r2SCAN+rVV10 run on CuAlTe₂(110) covered by PbSe(100), lattice match 3 finished: work of separation = 0.463 J/m², shortest distance across = 2.41 Å, interface dipole = -0.905 eV
r2SCAN run on NaSi2N3 (P31) finished: net magnetic moment = 0.00 μB per atom
r2SCAN+rVV10 run on Si(110) covered by Y₂O₃(110) finished: work of separation = 2.04 J/m², shortest distance across = 1.71 Å, interface dipole = -3.42 eV
r2SCAN+rVV10 with HSE06 band edges run on BeF₂(101̄0)/ZnSb₂O₆(101) finished: valence offset (film less substrate) = -2.93 eV, conduction offset (film less substrate) = 5.32 eV
r2SCAN with HSE06 band edges run on InAs(001)–Ti₃SiC₂ interface (remark: this method failed a lab check: a barrier's change between two contacts on one III–V crystal; this method failed a lab check: a barrier's change between two nitrides or other such compounds on Si or Ge) finished: electron barrier = -0.520 eV, hole barrier = 0.770 eV
r2SCAN+rVV10 run on CsCl(110) covered by MgI₂(0001) finished: work of separation = 0.187 J/m², shortest distance across = 3.73 Å, interface dipole = 0.159 eV
r2SCAN+rVV10 with HSE06 band edges run on CuTe(001)/hexagonal BN(0001) (remark: this method failed a lab check: a barrier's change between two metals on one substrate) finished: electron barrier = 3.41 eV, hole barrier = 2.10 eV
r2SCAN+rVV10 with HSE06 band edges run on P-3m1 CaO2H2(0001) on P-3m1 La2O3(0001) finished: valence offset (film less substrate) = -0.727 eV, conduction offset (film less substrate) = 0.142 eV